Computed values

HSE06 on r2SCAN geometries gives an O atom (bonded to 2 Ga and 1 Zn; 2.87 Å from the defect) at an O vacancy holding one H (charge -1; as H on metal; the missing O was bonded to 1 In and 2 Ga; nearest metals Ga at 1.6 Å, In at 2.3 Å, Ga at 2.6 Å, Zn at 3.5 Å and Ga at 3.5 Å) in reduced-density amorphous InGaZnO4 (ρ = 5.53 g cm⁻³) (remark: such values missed their lab check; a learned potential made the glass; metals trap two of the electrons, and in HSE06 such forms are almost never as stable as charge +1; includes a lasting rearrangement of the glass) an electric quadrupole coupling constant C_Q of the O-17 nucleus of 5.48 MHz.